Simulation summary

At the the Bethe-Salpeter equation (on r²SCAN's bands, from HSE06's gap) level, phosphorus triiodide (PI$_{3}$) in P6$_{3}$cm (gap: HSE06) shows an energy of the lowest optically active exciton (with E$_{g}$ from HSE06) of 2.55 eV.
At the DFT-PBEsol level, LaSnBi in Cmcm shows a phonon-limited electrical resistivity at 300 K in the lowest-resistivity direction of 13.72 μΩ-cm, a ratio of the largest to the smallest principal resistivity of 5.03, a resistivity due to phonon scattering at 77 K, calculated with Ziman's formula of 4.06 μΩ-cm, a phonon-limited TCR at 300 K of 0.34 % per K, an electron mean free time in the Drude model at 300 K of 12.0 fs and a PBEsol plasma energy of 4.57 eV.
At the DFT (r2SCAN) level, MoNiSi in Cmcm shows a cell volume per atom of 12.1 Å3/atom.
According to DFT (r2SCAN), KMo$_{3}$S$_{3}$ in P6$_{3}$/m has an enthalpy of formation of -0.95 eV atom⁻¹.